With LDA, we obtain for a sheet of SnGeSeTe (Pm) (1 layer) a cleavage energy of 0.53 J m-2.
With PBEsol, we obtain for the (10-10) surface of V2W7 (P-3m1) (11.4 Å film) a γ_surf of 3.76 J m-2.
Calculations on Zr2GaN (zirconium gallium nitride) (R-3m, No. 166) with HSE06 yield a compression modulus of 155 GPa.
With r²SCAN, we obtain for O substituting for N in Sr4N2BrI (R-3m) (1 in 8) a substitutional energy of -2.69 eV.